Calculated properties

| Formula | Symmetry | Functional | Crystallographic density D_x [g/cm3] | Energy relative to competing phases [meV per atom] | Cohesive energy [eV per atom] | experiment |
|---|---|---|---|---|---|---|
| Lu2RuO5 | P212121, No. 19 | r²SCAN | 9.21 | 80 | 6.44 | - |
| Cs(O2)2Cl | Cm | r²SCAN | 2.82 | 50 | 2.94 | Cs(O2)2Cl (Pnma): density = 3.33 g/cm³ (277 K) |